## triclinic C10ZnMn2O10 in P-1, No. 2
r2SCAN+rVV10 results
mass per unit volume: 2.317 g/cc
average nearest-neighbor distance ⟨dNN⟩: 1.259 Å
a-axis length: 6.069 Å
b-axis lattice constant: 6.088 Å
unit-cell edge length c: 8.992 Å
average Zn-site bond length (2 nearest neighbors): 2.421 Å

## orthorhombic thiocyanogen in P212121, No. 19
rev-vdW-DF2 results
mass per unit volume: 1.705 g/cc
average nearest-neighbor distance ⟨dNN⟩: 1.343 Å
a-axis length: 5.387 Å
b-axis lattice constant: 6.336 Å
unit-cell edge length c: 13.26 Å
d_avg (S site to first-shell neighbours): 1.684 Å

## cubic RbFeCl3 in Pm-3m, No. 221
r²SCAN results
mass per unit volume: 3.428 g/cc
average nearest-neighbor distance ⟨dNN⟩: 2.670 Å
a-axis length: 4.932 Å
average Fe-site bond length (6 nearest neighbors): 2.466 Å

## orthorhombic B2PSb in Pmc21, No. 26
HSE06 results
mass per unit volume: 5.020 g/cc
average nearest-neighbor distance ⟨dNN⟩: 2.032 Å
a-axis length: 3.411 Å
b-axis lattice constant: 5.962 Å
unit-cell edge length c: 5.671 Å
average B-site bond length (4 nearest neighbors): 2.114 Å

## triclinic C10H5ClS3 in P-1, No. 2
r2SCAN+D3(BJ) results
mass per unit volume: 1.701 g/cc
average nearest-neighbor distance ⟨dNN⟩: 1.292 Å
a-axis length: 3.915 Å
b-axis lattice constant: 7.007 Å
unit-cell edge length c: 18.39 Å
d_avg (S site to first-shell neighbours): 1.677 Å

## tetragonal MnCo3Pd2Ni2 in P-4m2, No. 115
PBEsol results
mass per unit volume: 9.824 g/cc
average nearest-neighbor distance ⟨dNN⟩: 2.519 Å
a-axis length: 3.634 Å
unit-cell edge length c: 7.194 Å
average Pd-site bond length (12 nearest neighbors): 2.561 Å

## Co2Pd3Pt4 in C2/m
PBEsol results
mass per unit volume: 16.07 g/cc
average nearest-neighbor distance ⟨dNN⟩: 2.623 Å
a-axis length: 11.42 Å
b-axis lattice constant: 3.827 Å
unit-cell edge length c: 6.065 Å
β (conventional cell): 108.3 deg

## monoclinic KHf2PbO6 in C2/c, No. 15
r²SCAN results
mass per unit volume: 6.667 g/cc
average nearest-neighbor distance ⟨dNN⟩: 2.091 Å
a-axis length: 12.24 Å
b-axis lattice constant: 9.761 Å
unit-cell edge length c: 6.033 Å
β (conventional cell): 104.9 deg

## cubic W3Sn in Pm-3n, No. 223
r²SCAN results
mass per unit volume: 16.67 g/cc
average nearest-neighbor distance ⟨dNN⟩: 2.631 Å
a-axis length: 5.111 Å
average W-site bond length (14 nearest neighbors): 2.970 Å

## orthorhombic La3FeO6 in Cmc21, No. 36, spins alternating (001) planes
PBEsol results
mass per unit volume: 6.126 g/cc
average nearest-neighbor distance ⟨dNN⟩: 2.114 Å

## ScAlO3 in P63/mmc
PBEsol results
mass per unit volume: 3.588 g/cc
average nearest-neighbor distance ⟨dNN⟩: 1.999 Å
a-axis length: 3.260 Å
unit-cell edge length c: 12.06 Å
average Al-site bond length (6 nearest neighbors): 2.077 Å
measured: ScAlO3 (perovskite, Pnma): density 4.28 g/cm³

## rhombohedral Ge6NbTe8 in R-3, No. 148
r2SCAN+rVV10 results
mass per unit volume: 5.490 g/cc
average nearest-neighbor distance ⟨dNN⟩: 2.708 Å
a-axis length: 9.699 Å
unit-cell edge length c: 17.26 Å
average Nb-site bond length (6 nearest neighbors): 2.845 Å

## tetragonal Ba3ZnAs2O in P4/mmm, No. 123
HSE06 results
mass per unit volume: 4.567 g/cc
average nearest-neighbor distance ⟨dNN⟩: 2.520 Å
a-axis length: 4.673 Å
unit-cell edge length c: 10.71 Å
d_avg (As site to first-shell neighbours): 2.296 Å

## tetragonal Zr2WAg in P4/mmm, No. 123
r²SCAN results
mass per unit volume: 10.04 g/cc
average nearest-neighbor distance ⟨dNN⟩: 2.905 Å
a-axis length: 3.382 Å
unit-cell edge length c: 6.856 Å
average W-site bond length (8 nearest neighbors): 2.865 Å

## tetragonal YSc4Ni5 in P4/mmm, No. 123
r²SCAN results
mass per unit volume: 5.733 g/cc
average nearest-neighbor distance ⟨dNN⟩: 2.729 Å
a-axis length: 3.202 Å
unit-cell edge length c: 15.88 Å
d_avg (Ni site to first-shell neighbours): 2.905 Å

## triclinic sodium tin bromide in P1, No. 1
rev-vdW-DF2 results
mass per unit volume: 3.998 g/cc
average nearest-neighbor distance ⟨dNN⟩: 2.864 Å
a-axis length: 8.568 Å
b-axis lattice constant: 8.574 Å
unit-cell edge length c: 10.26 Å

## orthorhombic ordered TlCuS0.5Te0.5 in Amm2, No. 38
HSE06 results
mass per unit volume: 6.534 g/cc
average nearest-neighbor distance ⟨dNN⟩: 2.518 Å
a-axis length: 5.224 Å
b-axis lattice constant: 4.879 Å
unit-cell edge length c: 13.87 Å
average Tl-site bond length (9 nearest neighbors): 3.431 Å

## tetragonal V5Pt3 in P-4m2, No. 115
r²SCAN results
mass per unit volume: 12.45 g/cc
average nearest-neighbor distance ⟨dNN⟩: 2.459 Å
a-axis length: 4.743 Å
unit-cell edge length c: 4.979 Å
d_avg (V site to first-shell neighbours): 2.457 Å

## trigonal ZrNb2ReS8 in P3m1, No. 156
r2SCAN+D3(BJ) results
mass per unit volume: 5.050 g/cc
average nearest-neighbor distance ⟨dNN⟩: 2.472 Å
a-axis length: 3.365 Å
unit-cell edge length c: 24.13 Å
average Re-site bond length (6 nearest neighbors): 2.410 Å

## Li3SO4F in P-43m
r²SCAN results
mass per unit volume: 2.525 g/cc
average nearest-neighbor distance ⟨dNN⟩: 1.778 Å
a-axis length: 4.471 Å
average Li-site bond length (6 nearest neighbors): 2.169 Å

## CoAu4Ni2Cu in P4mm
PBEsol results
remark: doubtful
mass per unit volume: 15.41 g/cc
a-axis length: 2.781 Å
unit-cell edge length c: 14.33 Å

## orthorhombic RuTe5 in Cmmm, No. 65
PBEsol results
mass per unit volume: 7.496 g/cc
average nearest-neighbor distance ⟨dNN⟩: 2.789 Å
a-axis length: 4.012 Å
b-axis lattice constant: 14.06 Å
unit-cell edge length c: 5.804 Å
average Ru-site bond length (6 nearest neighbors): 2.720 Å

## tetragonal ordered ZnSnSe1.5Te0.5 in P4mm, No. 99
r²SCAN results
mass per unit volume: 6.142 g/cc
average nearest-neighbor distance ⟨dNN⟩: 2.650 Å
a-axis length: 4.154 Å
unit-cell edge length c: 11.48 Å
average Zn-site bond length (6 nearest neighbors): 2.831 Å

## orthorhombic ordered Hf0.5Ti0.5O2 in Cmmm, No. 65
HSE06 results
mass per unit volume: 7.094 g/cc
average nearest-neighbor distance ⟨dNN⟩: 1.979 Å
a-axis length: 6.602 Å
b-axis lattice constant: 6.665 Å
unit-cell edge length c: 3.089 Å
average Ti-site bond length (6 nearest neighbors): 1.974 Å
measured: Hf0.5Ti0.5O2 (Pbcn): density 7.21 g/cm³

## tetragonal Y2TiIrSi2 in P-4m2, No. 115
r²SCAN results
mass per unit volume: 6.764 g/cc
average nearest-neighbor distance ⟨dNN⟩: 2.696 Å
a-axis length: 3.991 Å
average Ir-site bond length (8 nearest neighbors): 2.694 Å

## orthorhombic SrBeSi in Pnma, No. 62
PBEsol results
mass per unit volume: 3.173 g/cc
average nearest-neighbor distance ⟨dNN⟩: 2.506 Å
a-axis length: 7.338 Å
b-axis lattice constant: 3.849 Å
unit-cell edge length c: 9.244 Å
average Be-site bond length (4 nearest neighbors): 2.272 Å

## trigonal Th2ZrO6 in P-3m1, No. 164
PBEsol results
mass per unit volume: 9.112 g/cc
average nearest-neighbor distance ⟨dNN⟩: 2.274 Å
a-axis length: 3.856 Å
unit-cell edge length c: 9.216 Å
average Th-site bond length (8 nearest neighbors): 2.385 Å

## Hf2Ti2Cu3 in P3m1
r²SCAN results
mass per unit volume: 9.665 g/cc
average nearest-neighbor distance ⟨dNN⟩: 2.600 Å
a-axis length: 4.973 Å
unit-cell edge length c: 5.162 Å
d_avg (Hf site to first-shell neighbours): 2.974 Å

## tetragonal RuMn in P4/mmm, No. 123
PBEsol results
mass per unit volume: 10.60 g/cc
average nearest-neighbor distance ⟨dNN⟩: 2.574 Å
a-axis length: 2.609 Å
unit-cell edge length c: 3.592 Å
average Ru-site bond length (12 nearest neighbors): 2.586 Å

## tetragonal TaRu4 in I4/m, No. 87
r²SCAN results
mass per unit volume: 13.42 g/cc
average nearest-neighbor distance ⟨dNN⟩: 2.631 Å
a-axis length: 6.137 Å
unit-cell edge length c: 3.844 Å
average Ru-site bond length (12 nearest neighbors): 2.731 Å

## rhombohedral MgY2Te4 in R-3m, No. 166
r2SCAN+D3(BJ) results
mass per unit volume: 5.282 g/cc
average nearest-neighbor distance ⟨dNN⟩: 2.968 Å
a-axis length: 4.311 Å
unit-cell edge length c: 41.75 Å
average Y-site bond length (6 nearest neighbors): 3.091 Å

## triclinic C14H14N4S4 in P-1, No. 2
r2SCAN+D3(BJ) results
mass per unit volume: 1.561 g/cc
average nearest-neighbor distance ⟨dNN⟩: 1.200 Å
a-axis length: 4.926 Å
b-axis lattice constant: 9.138 Å
unit-cell edge length c: 9.266 Å
d_avg (S site to first-shell neighbours): 1.688 Å